DFT results

With HSE06@PBE, we obtain for Ca1 Mg2 Sb2 (P-3m1, No. 164) a calculated energy gap of 1.46 eV.